Formula & Symmetry & Theory & Remark & Mixing enthalpy with respect to P-6m2 TiMo$_3$N$_4$ and P-6m2 TiMo$_3$C$_4$ [meV atom⁻¹] \\
\hline
Mo$_3$TiC$_3$N & #156 & r2SCAN meta-GGA & doubtful: it includes the strain energy of another functional's geometry & 17.69 \\